- CdSb2O6 (P-31m), (0001) surface: r²SCAN+rVV10 γ$_{surf}$ 0.9 J m⁻²
- Ga$_3$AsTe$_2$ (#193), (0001)-oriented surface: DFT-r2SCAN γ$_{surf}$ 0.0 J m⁻²
- CsCl-type SmRh, (100)-oriented surface: DFT-PBE γ$_{surf}$ 1.4 J m⁻²
- Rh$_2$TiAl (#225), (211)-oriented surface: DFT-r2SCAN γ$_{surf}$ 2.1 J m⁻²
- RhO2H (R-3m), (0001) surface: r²SCAN+rVV10 γ$_{surf}$ 0.8 J m⁻²
- NaF (P63/mmc), (10-10) surface: DFT-r2SCAN γ$_{surf}$ 0.6 J m⁻²
- Ba$_2$YO$_3$F (#129), (001)-oriented surface: DFT-r2SCAN γ$_{surf}$ 0.4 J m⁻²
- AuMo$_6$S$_8$ (#148), (10$\bar{1}$1)-oriented surface: DFT-r2SCAN γ$_{surf}$ 0.6 J m⁻²